KAsF6 (space group R-3m), (11-20) surface, 7.5 Å film; WC; E_vac − E_CBM: 4.8 eV
Ba4GeBr4 (space group C2/m), (001) surface, 10.0 Å film; HISS+SOC; E_vac − E_CBM: 2.1 eV
Al4PAs2Sb (space group I-42m), (100) surface, 14.4 Å film; HSE06; E_vac − E_CBM: 4.5 eV
Y2AuP2O(110) (space group C2/m, No. 12), 11.5 Å thick; r2SCAN; E_vac − E_CBM: 3.0 eV
In3SeF7 (space group P3m1, No. 156), freestanding sheet, 1L; LDA (remark: doubtful); E_vac − E_CBM: 4.8 eV
CdMn2Br6 (space group P-31m, No. 162), freestanding sheet, 2L; HSE06; E_vac − E_CBM: 3.3 eV
Rb2NaRhBr6, slab model of the (10-10) surface, approximately 13 Å thick, indexed in the ordered unit cell, with Cs on the outermost Rb sites; HSE06; E_vac − E_CBM: 3.0 eV
Sb2S3 (space group P21/m, No. 11), freestanding sheet, 2L; r2SCAN+rVV10; E_vac − E_CBM: 4.0 eV
Ca2RuH6(111) (space group Fm-3m, No. 225), 8.2 Å thick; r2SCAN; E_vac − E_CBM: 1.1 eV
InCl3, point defect Y_In in a sheet, substituted fraction x = 1/8; mTASK; E_vac − E_CBM: 3.1 eV
Mg2Al2S2Se3 (space group P-3m1, No. 164), freestanding sheet, 2L; optB88-vdW; E_vac − E_CBM: 3.4 eV
Hf2SnSe6 (space group P-31m, No. 162), freestanding sheet, 3L; r2SCAN+D3(BJ); E_vac − E_CBM: 5.7 eV
AgZnPO4 (space group I-4), (100) surface, 10.2 Å film; SCAN+rVV10; E_vac − E_CBM: 4.8 eV
HfTiSnS6 (space group R3, No. 146), freestanding sheet, 1L; N12-SX (remark: doubtful); E_vac − E_CBM: 5.7 eV
HgGa2Se2, slab model of the (010) surface, t_film ≈ 9 Å, surface ∥ parent {11-20}_hex; TASK; E_vac − E_CBM: 3.5 eV
IrInO4(110) (space group I41md, No. 109), 9.3 Å thick; optB88-vdW; E_vac − E_CBM: 6.3 eV
CaBi2O4(010) (space group Fdd2, No. 43), 8.9 Å thick; HSE06; E_vac − E_CBM: 2.2 eV
SrSnS3(11-20) (space group R-3, No. 148), 6.8 Å thick; r2SCAN; E_vac − E_CBM: 4.4 eV
USeO5 (space group P21/m, No. 11), freestanding sheet, 1L; HSE06+D3(BJ); E_vac − E_CBM: 4.0 eV
MgPbSSe(11-20) (space group P-6m2, No. 187), 6.0 Å thick; SCAN+rVV10; E_vac − E_CBM: 4.4 eV
Cd2ZnS2Te (space group Cm), (010) surface, 8.3 Å film; r2SCAN; E_vac − E_CBM: 3.8 eV
Ba2Zr3O8 (space group C2/m), (110) surface, 17.2 Å film; HSEsol; E_vac − E_CBM: 1.0 eV
K2MgH3F(010) (space group Immm, No. 71), 10.1 Å thick; HISS; E_vac − E_CBM: 0.8 eV
2H-BaNiO3(11-20), 8.4 Å thick; optB88-vdW; E_vac − E_CBM: 4.1 eV
Mg2CdZnSe4(11-20) (space group P3m1, No. 156), 6.3 Å thick; r2SCAN; E_vac − E_CBM: 3.4 eV
CaMgGe(001) (space group Pnma, No. 62), 8.3 Å thick; r2SCAN; E_vac − E_CBM: 2.4 eV
MgNb2S4(001) (space group Pnnm, No. 58), 8.4 Å thick; r2SCAN; E_vac − E_CBM: 4.2 eV
SnSi6C (space group Cm), (010) surface, 3.6 Å film; HSE06; E_vac − E_CBM: 4.1 eV
Sr3Cu2O5(010) (space group Immm, No. 71), 3.9 Å thick; r2SCAN; E_vac − E_CBM: 3.5 eV
Al3AsSb2 (space group P63mc), (10-10) surface, 7.3 Å film; MGGAC; E_vac − E_CBM: 3.8 eV
HfS2, freestanding sheet; HSE06; E_vac − E_CBM: 4.9 eV
SrMg2O3 (space group Immm), (010) surface, 8.3 Å film; PBEsol; E_vac − E_CBM: 1.8 eV